| Crystal | Symmetry | Case | Theory | Remark | Result |
|---|---|---|---|---|---|
| C (carbon) | Fd3̄m | substitutional F impurity, charge -2, spin 1/2, about Cs symmetry, nucleus: C with 3 C at 1.46 to 1.48 Å, with the most spin | r²SCAN on HSE06 geometries | - | Voronoi spin population of the atom 0.577 electrons |
| HBr-adsorbed anatase TiO₂(101) (2.6 HBr/nm², initially bare) | - | 1.16 nm² cell | HSE06//r²SCAN+rVV10 | - | change in the vacuum level from the unmodified surface, with potentials aligned deep in the slab 0.70 eV |
| amorphous InGaZnO4 of low density (4.75 g/cm³) | - | O atom (bonded to 2 In and 1 Zn at 1.90 to 2.03 Å), defect-free, quenched sample 2 | LAK on r²SCAN geometries | such values missed their lab check; a learned potential made the glass | ¹⁷O quadrupolar coupling constant C_Q 4.92 MHz |
| polar orthorhombic (Pca21) ZrO2 with Ge on 3.12% of the cation sites | - | stress-free, one quasi-random Zr31GeO64 cell, uniform polarization reversal with oxygen crossing the cation planes, through Pbcm | DFT-LDA | not checked against measurements | energy barrier for polarization reversal 131.6 meV per formula unit; energy of the polarization-reversed state with respect to the starting state, for a fixed dopant arrangement 0.2 meV per formula unit; P_sp (half the switching charge along c) 70.2 μC cm⁻² |
| IrI(CO)₃(g) dissociating to IrI(CO)₂(g) and CO(g) | - | - | r²SCAN-D4//ωB97X-D3(BJ) | not checked against measurements | D_0 1.69 eV |
| 4H-SiC | P63mc | B on Si's site next to a vacancy of Si, on the hexagonal site of Si and the hexagonal site of Si, net spin 1 μB at charge 0 and 0 μB at charge -1 | DD-r²SCAN | the same atoms are lower as another defect; may be a broken-symmetry spin state; the spin is unsure; from an extrapolated curve; such barriers missed their lab check, and real ones can be far lower | classical barrier to electron trapping by the defect in charge state 0, from configuration-coordinate curves 0.78 eV |
| pair of neutral Ar and Ge atoms in vacuum | - | lowest electronic state found, positive if the Ge end is positive | scalar-relativistic r²SCAN | - | dipole moment at a separation of 1.1 Å -4.41 D; dipole moment at a separation of 1.2 Å -4.61 D; dipole moment at a separation of 1.3 Å -4.70 D; dipole moment at a separation of 1.4 Å -4.69 D; dipole moment at a separation of 1.5 Å -4.57 D; dipole moment at a separation of 1.6 Å -4.38 D |
| aqueous cleavage of the Si-O bond of Si-OH at a corner of the cage Si4O6, whose other corners bear H (a cluster model of SiO2) by HF with H3O⁺ | - | 3 further explicit waters, etchant at 1 mol/L, its parts already together, associative path | ωB97M-V/SMD//B3LYP-D4 | this method missed its lab check | gas-phase electronic component of the free-energy barrier at 25 °C 10.0 kJ/mol; solvation part of ΔG_act (continuum model, T = 25 °C) -30.1 kJ/mol; ZPE part of the Gibbs barrier (25 °C) 12.4 kJ/mol; thermal contribution to the activation enthalpy (excluding zero-point energy) at 25 °C -1.7 kJ/mol; entropic contribution (−TΔS‡) to the Gibbs free energy of activation at 25 °C 59.6 kJ/mol |
| gas-phase dissociation Ti(C5Me5)(OMe)2 → Ti(OMe)2 + C5Me5 | - | - | PBE0-D3(BJ)//ωB97X-D3(BJ) | not checked against measurements | D_0 3.81 eV |
| pristine Co(0001) | - | surface Co atom (bonded to 9 Co, and to I of the adsorbate; 0.1 Å above the adsorbate-free surface's top heavy atom; one of 3 alike) beside reacted EtI (split into C2H5 (on Co) and I (on Co)), coverage 1.19 per nm² | RPBE ΔSCF on r²SCAN+rVV10 geometries | its lab check passed, but had no case like this; other products may be lower; about the mean of a spin-split line | Co 2p3/2 binding energy shift relative to the substrate peak -0.19 eV |
| loss of one I atom from adsorbed SiBr₂I to the surface, forming SiBr₂* and I*, on Si-terminated NbSi₂(101̄2) | - | - | rev-vdW-DF2 | - | Si-I bond length in the transition state (breaking bond) 3.29 Å; transition-state imaginary-mode wavenumber with immobile slab atoms, sign dropped 42 cm-1; net charge on the adsorbate at the saddle point (Bader partitioning) -0.53 e; zero-point energy correction to the forward activation energy -0.01 eV |
| tetragonal (P42/nmc) ZrO2 with Nb on 12.5% of the cation sites and compensating vacancies on 3.12% of the cation sites | - | stress-free, one quasi-random Zr27Nb4O64 cell | r²SCAN+rVV10 | the tetragonal cell is distorted, and is tetragonal only on average | ⟨Z*⟩ of Nb 6.36 e; ⟨Z*⟩ of Zr 5.48 e; ⟨Z*⟩ of O -2.71 e |
| gas-phase abstraction Ir(EtCp)(cod) + H → Ir(cyclo[C(CH2CH2)CHCHCHCH])(cod) + H2 | - | cod: 1,5-cyclooctadiene | transition-state theory with Eckart tunneling on PBE0-D3(BJ)//ωB97X-D3(BJ) | not checked against measurements | log₁₀ of the rate coefficient in cm³ molecule⁻¹ s⁻¹ at 100 °C in the high-pressure limit -14.4; log₁₀ of the rate coefficient in cm³ molecule⁻¹ s⁻¹ at 200 °C in the high-pressure limit -13.7; log₁₀ of the rate coefficient in cm³ molecule⁻¹ s⁻¹ at 300 °C in the high-pressure limit -13.2; log₁₀ of the rate coefficient in cm³ molecule⁻¹ s⁻¹ at 400 °C in the high-pressure limit -12.8 |
| polar orthorhombic (Pca21) HfO2 with Al on 6.25% of the cation sites and Ta on 6.25% of the cation sites | - | stress-free, one quasi-random Hf28Al2Ta2O64 cell | r²SCAN | - | ε_r^S (static, mean) 22.9; ε_a at fixed strain (static, long axis) 19.1; ε_22^S (static) 25.2; κ along the polar axis c (static, fixed strain) 24.4 |
| asymmetric 90.0° tilt grain boundary about [110], (-1 1 0)/(0 0 -1) in bcc Mo | - | - | r²SCAN + Landauer transport | this method missed its lab check | resistance-area product 1.18 fΩ m²; electron reflection coefficient R (mean), (1̄ 1 0) side incidence 56.8 %; electron reflection coefficient R (mean), (0 0 1̄) side incidence 60.2 %; Landauer conductance per unit cross-sectional area 0.4951 ×10¹⁵ S/m² |
| Al₂O₃ (amorphous) | - | reaction Al-O + NH3 → Al-NH2 + H-O of one molecule with one Al-O bond, at one 1.82 Å bond picked as typical, with the attacked Al bonded to 5 O, and the leaving O to 3 Al at angles of 118° and 132° to the bond, in the product | r²SCAN+rVV10 | a learned potential made the glass; other bonds change too; the attacked bond doesn't fully break | Bader charge on the attacked Al atom 2.50 e; Bader charge on the leaving O atom -1.52 e; Bader charge of the nitrogen from the molecule -1.61 e; atoms-in-molecules (AIM) net charge of the transferred hydrogen 0.64 e |